[r2SCAN] (10-10)-oriented Sc3RhPd2Ga3 surface (P-62m), 19.0-Å-thick slab: mean nearest-neighbour (NN) spacing = 2.656 Å, film thickness t from the outermost nuclear positions = 17.15 Å, smallest interatomic separation = 2.590 Å
[PBEsol] Co11Pb3Si2 (P4/mmm): modulus of rigidity (Hill average) = 41.17 GPa, Young's modulus E in the Hill approximation = 114.6 GPa, highest Gamma-point phonon wavenumber of the calculated cell = 409.7 cm⁻¹, ν (Hill average) = 0.392
[RS-DDH] Sr3CaHf4O12 (Pm): computed largest gap near EF = 6.556 eV, computed ε(lowest unoccupied) − ε(highest occupied) = 6.556 eV
[PBEsol] (100)-oriented Ir3Co surface (I4/mmm), 5.6-Å-thick slab (remark: doubtful): density of states within about 0.2 eV of the Fermi energy = 1.311 states/eV per atom, spin polarization ratio near the Fermi energy = -6.66 %, largest single-site spin moment (m_max) = 1.404 μ_B
[TM] A15-type V3Ge, substitutional Re impurity at the Ge site (Re_Ge), site fraction 1/8: density of states within about 0.4 eV of the Fermi energy = 1.114 states/eV per atom
[HISS] KMnO4, (001)-oriented film, around 11 angstroms thick, outermost oxygen swapped out for sulfur: IP = 7.21 eV
[PBEsol] (11-20)-oriented LiCrSe2 surface (R-3m), 7.3-Å-thick slab: work function = 4.58 eV
[PET-OMAD-S (machine-learned potential)] La2AuAl6Ge4 (R-3m): modulus of rigidity (Hill average) = 29.00 GPa, Young's modulus E in the Hill approximation = 77.15 GPa, C11 = 114.9 GPa, C12 = 55.41 GPa, C13 = 56.74 GPa, C33 = 113.5 GPa